Crystal & Symmetry & System & Functional & Remark & Formation enthalpy [eV] \\
\hline
Ca$_{5}$InGa$_{2}$ & Fmmm & neutral Ca$_{\mathrm{In}}$, 32-atom supercell, referenced to the pure elements & r2SCAN & - & 2.44 \\
Ca$_{2}$CdI$_{6}$ & P-31m & neutral Ca$_{\mathrm{i}}$, 27-atom supercell, referenced to the pure elements & rVV10 & doubtful & -0.76 \\